Task: estimate the HSE06 hybrid DFT result for the (100) surface of AgIn [P21/m] (6.5 Å film) (remark: doubtful: it includes the strain energy of another functional's geometry).
Answer: surface energy 0.58 J/m²

Task: estimate the v2-sregTM result for WMoIrAg(010) [Pmm2] (11.2 Å thin film).
Answer: density of states within about 0.2 eV of the Fermi level 0.872 states/eV per atom

Task: estimate the HSE06 hybrid DFT result for PdCu₆Zn [P-6m2].
Answer: density of states within about 0.4 eV of the Fermi level 0.244 states/eV per atom

Task: estimate the DFT-LDA result for Ti₃AlO(110) [Cmcm] (11.6 Å thin film) (remark: doubtful: it includes the strain energy of another functional's geometry).
Answer: surface energy 2.42 J/m²

Q: What does DFT (PBEsol) give for Si₂CGe(010) [C2/m] (7.0 Å thin film)?
A: The work function is 4.83 eV.

Q: What does r2SCAN meta-GGA give for Co-site Zn (Zn_Co) (4-fold site) in Ti₄Co₇Ge₆ [Im-3m] (substituted fraction x = 1/14)?
A: The density of states within about 0.4 eV of the Fermi level is 0.691 states/eV per atom.

Q: What does r2SCAN meta-GGA give for Al-site W (W_Al) in manganese aluminum [Pm-3m] (6.25% W doping)?
A: The lattice constant a is 3.039 Å, the mean distance from the doped site to its 8 nearest neighbours is 2.644 Å and the change in volume per atom is 1.236 %.

Task: estimate the TM result for Mg-site Sn (Sn_Mg) (8-fold site) in Mg₄Ag₃Ga [P4/mmm] (substituted fraction x = 1/16) (remark: doubtful).
Answer: density of states within about 0.4 eV of the Fermi level 0.326 states/eV per atom

Task: estimate the DFT (PBEsol) result for Nb3C [Pmmn].
Answer: energy of formation -0.35 eV per atom

Task: estimate the HSE06 hybrid DFT result for O-site P (P_O) (next to 6 La) in La₃CdO₄ [Pm-3m] (25% P doping).
Answer: density of states within about 0.4 eV of the Fermi level 0.296 states/eV per atom

Q: What does r2SCAN meta-GGA give for Al-site Mn (Mn_Al) in MoSi2-type Au₂Al [I4/mmm] (substituted fraction x = 1/9)?
A: The density of states within about 0.4 eV of the Fermi level is 0.231 states/eV per atom, the spin polarisation near the Fermi level is 3.29 %, the net spin moment of the cell is 4.098 μB and the largest spin moment on one atom is 3.996 μB.

Q: What does HISS give for Mg₅ZnGa₆(001) [Immm] (12.7 Å thin film)?
A: The calculated band gap is 0.00 eV.